Calculated properties

amorphous Y0.7Hf0.3O1.65 on InGaAs2 | r²SCAN with hybrid band edges (remark: a learned potential made the glass; this method failed its lab check) | conduction band discontinuity (insulator relative to the semiconductor): 2.789 eV | valence band discontinuity (barrier for holes): 2.582 eV
interface between titanium and aluminum phosphide (110) | r²SCAN with HSE06 band edges (remark: this method failed a lab check: a barrier's change between two contacts on one III–V crystal; this method failed a lab check: a barrier's change between two nitrides or other such compounds on Si or Ge) | Schottky barrier height for electrons: 0.42 eV | Schottky barrier height for holes: 1.84 eV
interface between Gd₃Si₅ and gallium arsenide (001) | r²SCAN with HSE06 band edges (remark: this method failed a lab check: a barrier's change between two contacts on one III–V crystal; this method failed a lab check: a barrier's change between two nitrides or other such compounds on Si or Ge; 4f levels left out) | Schottky barrier height for electrons: 0.17 eV | Schottky barrier height for holes: 1.06 eV
P6/mmm SrAg5(10-10) on P21/c ZrO2(110) | r²SCAN+rVV10 with HSE06 band edges (remark: this method failed a lab check: a barrier's change between two metals on one substrate) | Schottky barrier height for electrons: 1.02 eV | Schottky barrier height for holes: 4.18 eV